DFT results

[optB88-vdW//rev-vdW-DF2] Ti(CH3CH(CH2)CH3)Br3 on Al-terminated Al3Ti(110) (remark: the same calculation in rev-vdW-DF2 missed its lab check): formation energy (against Ti(s), HBr(g), CH4(g) and H2(g)) = -3.62 eV
[binary-encounter-Bethe (BEB) theory on Hartree-Fock orbitals with an ωB97M-V threshold] gaseous Ru(allyl)2(cod), name: bis(allyl)(1,5-cyclooctadiene)ruthenium (remark: not checked against measurements; Hartree-Fock's electronic state may differ from DFT's): total electron-impact ionization cross section at 50 eV = 37.6 Å², total electron-impact ionization cross section at 70 eV = 39.8 Å², total electron-impact ionization cross section at 100 eV = 38.7 Å², total electron-impact ionization cross section at 200 eV = 30.7 Å², total electron-impact ionization cross section at 500 eV = 18.0 Å², total electron-impact ionization cross section at 1000 eV = 10.9 Å²
[DD-r2SCAN] BN in F-43m, O on N's site, in its lowest form at each charge (remark: not checked against measurements): lowest principal value of the elastic dipole (positive if it expands the crystal) (charge -1, Fermi level at the valence band top) = 3.4 eV, middle principal value of the elastic dipole (positive if it expands the crystal) (charge -1, Fermi level at the valence band top) = 14.1 eV, highest principal value of the elastic dipole (positive if it expands the crystal) (charge -1, Fermi level at the valence band top) = 18.3 eV
[HSE06] zinc-blende InP in F-43m, interstitial Mn (remark: this charge state isn't settled): distance from the Mn atom to its nearest neighbour, P (charge +2) = 2.51 Å
[r2SCAN+rVV10] hydroxylated rutile SnO2(110), with 4.7 terminal OH and 4.7 bridging OH per nm², reaction O-H* + SiMe3(NMe2) → O-SiMe3* + HNMe2 (first ligand exchange), 1.29 nm² cell (remark: sensitive to the slab's thickness): length of the new Si-O bond in the product = 1.66 Å
[r2SCAN] Ta substituting for Ni at the Σ3 (112)[1-10] symmetric tilt grain boundary in CsCl-type NiAl, 2.49 solute atoms per nm²: shortest Ta-Al distance = 2.53 Å, shortest Ta-Ni distance = 2.73 Å, Bader charge of the Ta solute = -1.07 e, expansion normal to the boundary, relative to the clean one = 0.17 Å
[PBEsol on r2SCAN geometries] niobium(III) nitride (NbN) in P-6m2, silicon impurity atoms dissolved, rich limits set by the pure elements or spontaneous vacancies, ignoring other compounds (remark: the same calculation in r2SCAN missed its lab check): equilibrium activation energy of diffusion by Nb vacancies, from its most stable site (Nb-rich) = 6.75 eV, equilibrium activation energy of diffusion by N vacancies, from its most stable site (Nb-rich) = 4.97 eV, equilibrium activation energy of diffusion by Nb vacancies, from its most stable site (N-rich) = 3.21 eV, equilibrium activation energy of diffusion by N vacancies, from its most stable site (N-rich) = 12.07 eV
[LDA on r2SCAN+rVV10 geometries] slab model of the orthorhombic Pca21 HfO2 (001) surface (free-standing, 6 cation layers), polar axis c, with 1 HCl taken up on each face per 26 Å² cell, faces named by its polarization as cut (remark: not checked against measurements; the film left that phase as it relaxed, and what it became depends on the search; rough, as the bare film leaves this phase): energy change from the bare film (per HCl taken up, negative if favorable) = -2.425 eV